Simulation summary

r2SCAN predicts that monoclinic Mg2MoO7Se (P21, #4) has an elastic constant C11 of 117 GPa, an elastic constant C12 of 33.7 GPa, an elastic constant C13 of 46.7 GPa, an elastic constant C22 of 59.0 GPa, an elastic constant C23 of 40.3 GPa and an elastic constant C33 of 120 GPa.

r2SCAN predicts that tetragonal Ag3CuMg4 (P4/mmm, #123) has an elastic constant C11 of 94.3 GPa, an elastic constant C12 of 59.0 GPa, an elastic constant C13 of 63.5 GPa, an elastic constant C33 of 89.7 GPa, an elastic constant C44 of 57.6 GPa and an elastic constant C66 of 55.9 GPa.